Crystal & Space group & System & Theory & Remark & Result \\
\hline
non-crystalline In2O3 & - & O atom (bonded to 3 In; 3.47 Å from the defect) at interstitial H (charge -1; as a hydroxyl; nearest metals In at 2.6 Å, In at 2.7 Å, In at 2.9 Å, In at 3.2 Å and In at 3.2 Å) & LAK on r2SCAN geometries & such values missed their lab check; a learned potential made the glass; metals trap two of the electrons, and in HSE06 such forms are almost never as stable as charge +1; includes a lasting rearrangement of the glass & quadrupole coupling C_Q of ¹⁷O 3.82 MHz \\
aqueous cleavage of the Ge-Si bond of Ge(OH)2-Si on an edge of a ten-atom cage cut from silicon and capped with H, as on a (100) face, with Si elsewhere (a cluster model of SiGe) by water & - & pure water, 3 explicit water molecules added, direct reaction, no adduct formed & LC-ωPBE-D3(BJ)/SMD//B3LYP-D4 & this method missed its lab check & Gibbs energy of the reactant complex relative to the separated reactants (25 °C) 4.7 kJ/mol; Gibbs energy of the intermediate relative to the separated reactants (with the bond broken and a new group on the center, 25 °C) 143.6 kJ/mol; Gibbs energy of the second transition state relative to the separated reactants (H transfer, 25 °C) 138.2 kJ/mol; Gibbs energy of the product complex relative to the separated reactants (25 °C) 21.7 kJ/mol \\
Rh & Fm-3m & free-standing 2.96 nm thick (110) film, 22 atomic layers & PBEsol on rescaled r2SCAN geometries & functionals differ widely on its moments & density of states at the Fermi level 1.38 states/(eV atom) \\
a Si vacancy near the interface of SiO2 on relaxed Si0.75Ge0.25(001) & - & 1.2 Å into the Si0.75Ge0.25 from interface 1, at a site bonded to 1 Ge + 1 O + 2 Si & HSE & one site in one model; includes a wider rearrangement of the stack; the carrier is trapped on other atoms nearby; its rebonding leaves an atom further out short of a bond; not converged with the cell's size; this method missed its lab check & effective correlation energy U (charge 0) 0.88 eV \\
(101) facet of SiO2 in the α-cristobalite phase capped with 4.9 OCH3 per nm² & - & surface O atom (bonded to Si, and to Al of the adsorbate; 1.3 Å below the adsorbate-free surface's top heavy atom) beside reacted AlMe2Cl (split into CH3AlCl (on O) and C2H6 (with CH3 from the slab, with no bond to the surface)), surface coverage 0.61 nm⁻² & HSE06 ΔSCF on r2SCAN+rVV10 geometries & its lab check passed, but had no case like this; other products may be lower & core-level O 1s binding energy (from the vacuum level of the adsorbate-free surface, calibrated to one measured line) 535.65 eV; core-level O 1s binding-energy shift (relative to the substrate's own line) -1.15 eV \\
H/Si(111) at 1 ML on top Si sites with 5.2 H atoms per nm² swapped for F & - & one impact of a neutral 25 eV Ar atom, polar angle 0°, aim 0.1 Å from highest Si, trajectory clearing H at 1.5 Å above the top by 0.10 Å and Si at the top by 0.10 Å, T_slab = 0 K, at F_max on the projectile & PBEsol on r2SCAN geometries & not checked against measurements; one trajectory, not a mean & potential energy (relative to the slab at rest and the projectile far away) 7.01 eV \\
surface reaction Ir(MeNC(Me)NMe)(CO)2(a) → Ir(CH3NC(CH3)NCH2)(CO)2(a) + H(a) on Ir(111) with a preadsorbed C2H5 density of 5.0 nm⁻² & - & 1.61 nm² cell, Me-amd: N,N'-dimethylacetamidinate & RPBE//rev-vdW-DF2 & the reactant is unbound in this method, so this means little & activation barrier from the adsorbed reactant 1.03 eV \\
vacancy-compensated In-doped zinc-blende ZnO (In on 8.33% and vacancies on 4.17% of cation sites) & - & fully relaxed Zn42In4O48 supercell, one special quasi-random structure & LDA & not checked against measurements & energy relative to the wurtzite phase 9.4 meV per formula unit \\